With PBE0-D3(BJ)//ωB97X-D3(BJ), we obtain for the gas-phase dissociative electron attachment e⁻ + MoCpF → MoCp + F⁻ (remark: not checked against measurements) a thermodynamic threshold energy at 0 K of 3.16 eV.
Calculations on the H-loss channel forming CH₃CF⁻ in DEA to gaseous CH₃CHF (parent molecule: 1-fluoroethyl radical) with CCSD(T)//ωB97X-D3(BJ) (remark: not checked against measurements) yield a thermodynamic threshold energy at 0 K of 3.47 eV.
With B2GP-PLYP-D3(BJ)//ωB97X-D3(BJ), we obtain for dissociative electron ionisation of an isolated Hf(OH)₄ molecule into Hf(OH)₃⁺, neutral OH and 2 outgoing electrons (remark: not checked against measurements) a thermodynamic threshold energy at 0 K of 12.07 eV.
With CCSD(T)//ωB97X-D3(BJ), we obtain for electron-impact ion-pair formation from gas-phase In(SiH₃)₃ yielding In(SiH₃)₂⁺ and SiH₃⁻ (remark: not checked against measurements) a thermodynamic threshold energy at 0 K of 7.25 eV.
With PBE0-D3(BJ)//ωB97X-D3(BJ), we obtain for the gas-phase dissociative ionization e⁻ + Sn(NMe2)2 → Sn(NMe2) + NMe2⁺ + 2 e⁻ (remark: not checked against measurements; a ground state's spin is unsure; the ion is taken intact, though it has a lower isomer) a thermodynamic threshold energy at 0 K of 11.09 eV.
With r2SCAN-D4//ωB97X-D3(BJ), we obtain for the gas-phase dissociative electron attachment e⁻ + SiH3(NEtMe) → SiH2(NEtMe) + H⁻ (remark: not checked against measurements) a thermodynamic threshold energy at 0 K of 2.88 eV.
With CCSD(T)//ωB97X-D3(BJ), we obtain for the gas-phase DEA reaction BFCl + e⁻ → BCl + F⁻ (remark: not checked against measurements) a thermodynamic threshold energy at 0 K of 1.90 eV.
Calculations on the gas-phase ion-pair formation e⁻ + MoCp(CO)2 → MoCp(CO)⁻ + CO⁺ + e⁻ with PBE0-D3(BJ)//ωB97X-D3(BJ) (remark: not checked against measurements; a ground state's spin is unsure) yield a thermodynamic threshold energy at 0 K of 15.42 eV.
Calculations on the gas-phase dissociative ionization e⁻ + GaMe2(tBu) → GaMe2⁺ + tBu + 2 e⁻ with PBE0-D3(BJ)//ωB97X-D3(BJ) (remark: not checked against measurements) yield a thermodynamic threshold energy at 0 K of 8.46 eV.
With B2GP-PLYP-D3(BJ)//ωB97X-D3(BJ), we obtain for the gas-phase dissociative electron attachment e⁻ + MoMe3 → MoMe2⁻ + CH3 (remark: not checked against measurements; a ground state's spin is unsure) a thermodynamic threshold energy at 0 K of 2.01 eV.
With r2SCAN-D4//ωB97X-D3(BJ), we obtain for the gas-phase dissociative electron attachment e⁻ + In(OEt) → In⁻ + OEt (remark: not checked against measurements; an atom's spin-orbit lowering may be too small; a structure keeps a stray imaginary mode) a thermodynamic threshold energy at 0 K of 2.81 eV.
With PBE0-D3(BJ)//ωB97X-D3(BJ), we obtain for the gas-phase DEA reaction SiOBr + e⁻ → SiO + Br⁻ (remark: not checked against measurements) a thermodynamic threshold energy at 0 K of -1.80 eV.